[r2SCAN meta-GGA] Ca4AuGe3 (Pmm2): principal EFG component Vzz at the Au site = 31.2 ×10²¹ V/m², Au-site field-gradient asymmetry parameter = 0.81, magnitude of e²qQ/h at the Au site = 413 MHz, max. NQR freq. (Au) = 228 MHz
[r2SCAN meta-GGA] PdIr2F9 (P321): principal EFG component Vzz at the Ir site = 15.9 ×10²¹ V/m², Ir-site field-gradient asymmetry parameter = 0.00, magnitude of e²qQ/h at the Ir site = 314 MHz, max. NQR freq. (Ir) = 157 MHz
[r2SCAN meta-GGA] CaAg2Au4Ge (R-3m): principal EFG component Vzz at the Ag site = -0.31 ×10²¹ V/m²
[r2SCAN meta-GGA] AgAuZn (P-6m2): principal EFG component Vzz at the Au site = -3.99 ×10²¹ V/m², Au-site field-gradient asymmetry parameter = 0.00, magnitude of e²qQ/h at the Au site = 52.8 MHz, max. NQR freq. (Au) = 26.4 MHz
[r2SCAN meta-GGA] Ba3PtIn3 (C2/m): principal EFG component Vzz at the Pt site = -22.1 ×10²¹ V/m², Pt-site field-gradient asymmetry parameter = 0.25
[r2SCAN meta-GGA] Ni2IrZn (Pmm2): principal EFG component Vzz at the Ir site = -0.98 ×10²¹ V/m², Ir-site field-gradient asymmetry parameter = 0.18, magnitude of e²qQ/h at the Ir site = 19.4 MHz, max. NQR freq. (Ir) = 9.72 MHz
[r2SCAN meta-GGA] MoCr2Pt9 (P4/mmm): principal EFG component Vzz at the Mo site = -0.33 ×10²¹ V/m², magnitude of e²qQ/h at the Mo site = 0.174 MHz, max. NQR freq. (Mo) = 0.052 MHz
[r2SCAN meta-GGA] Ba8RhAg2Au (P2/m): principal EFG component Vzz at the Au site = 7.45 ×10²¹ V/m², Au-site field-gradient asymmetry parameter = 0.88
[r2SCAN meta-GGA] Tm5Pt3 (P6_3/mcm): principal EFG component Vzz at the Pt site = 7.23 ×10²¹ V/m², Pt-site field-gradient asymmetry parameter = 0.76
[r2SCAN meta-GGA] Sc2ZrIr (Cmcm): principal EFG component Vzz at the Ir site = 31.6 ×10²¹ V/m², Ir-site field-gradient asymmetry parameter = 0.06, magnitude of e²qQ/h at the Ir site = 624 MHz, max. NQR freq. (Ir) = 312 MHz
[r2SCAN meta-GGA] La6Cu5Au (Immm): principal EFG component Vzz at the Au site = 1.64 ×10²¹ V/m², Au-site field-gradient asymmetry parameter = 0.24, magnitude of e²qQ/h at the Au site = 21.7 MHz, max. NQR freq. (Au) = 11.0 MHz
[r2SCAN meta-GGA] Pd2Ag8Au (C2/m): principal EFG component Vzz at the Au site = -0.91 ×10²¹ V/m², Au-site field-gradient asymmetry parameter = 0.46
[r2SCAN meta-GGA] TiRhIr2 (P4/mmm): principal EFG component Vzz at the Ir site = -5.33 ×10²¹ V/m², Ir-site field-gradient asymmetry parameter = 0.63, magnitude of e²qQ/h at the Ir site = 105 MHz, max. NQR freq. (Ir) = 56.0 MHz
[r2SCAN meta-GGA] LaRhIrO6 (P-31c): principal EFG component Vzz at the Ir site = 8.90 ×10²¹ V/m², Ir-site field-gradient asymmetry parameter = 0.00, magnitude of e²qQ/h at the Ir site = 176 MHz, max. NQR freq. (Ir) = 87.8 MHz
[r2SCAN meta-GGA] Ti3Au2Ga (P4/mmm): principal EFG component Vzz at the Au site = -19.2 ×10²¹ V/m², Au-site field-gradient asymmetry parameter = 0.00, magnitude of e²qQ/h at the Au site = 254 MHz, max. NQR freq. (Au) = 127 MHz
[r2SCAN meta-GGA] BaPdPt (Imma): principal EFG component Vzz at the Pt site = -32.7 ×10²¹ V/m², Pt-site field-gradient asymmetry parameter = 0.04
[r2SCAN meta-GGA] Sc3IrIn2 (Cmmm): principal EFG component Vzz at the Ir site = -7.34 ×10²¹ V/m², Ir-site field-gradient asymmetry parameter = 0.05, magnitude of e²qQ/h at the Ir site = 145 MHz, max. NQR freq. (Ir) = 72.4 MHz
[r2SCAN meta-GGA] Hf2TiIr2In3 (Amm2): principal EFG component Vzz at the Hf site = 29.8 ×10²¹ V/m², Hf-site field-gradient asymmetry parameter = 0.31, magnitude of e²qQ/h at the Hf site = 2430 MHz, max. NQR freq. (Hf) = 516 MHz
[r2SCAN meta-GGA] La6NiPt2 (P2_1/c): principal EFG component Vzz at the Pt site = -20.1 ×10²¹ V/m², Pt-site field-gradient asymmetry parameter = 0.74
[r²SCAN+rVV10] Ta2IrSe6 (C2/m): principal EFG component Vzz at the Ir site = 8.36 ×10²¹ V/m², Ir-site field-gradient asymmetry parameter = 0.45, magnitude of e²qQ/h at the Ir site = 165 MHz, max. NQR freq. (Ir) = 85.2 MHz
[r2SCAN meta-GGA] Cu2AgAu2Ga2 (C2/m): principal EFG component Vzz at the Au site = 8.22 ×10²¹ V/m², Au-site field-gradient asymmetry parameter = 0.90, magnitude of e²qQ/h at the Au site = 109 MHz, max. NQR freq. (Au) = 61.3 MHz
[r2SCAN meta-GGA] CsOsC3O3Cl3 (P21/c): principal EFG component Vzz at the Os site = 6.67 ×10²¹ V/m², Os-site field-gradient asymmetry parameter = 0.24
[r2SCAN meta-GGA] Nb2Co2Pt (P4/mbm): principal EFG component Vzz at the Pt site = 16.3 ×10²¹ V/m², Pt-site field-gradient asymmetry parameter = 0.00
[r2SCAN meta-GGA] NiPt6Au (P4/mmm): principal EFG component Vzz at the Au site = 2.24 ×10²¹ V/m², Au-site field-gradient asymmetry parameter = 0.00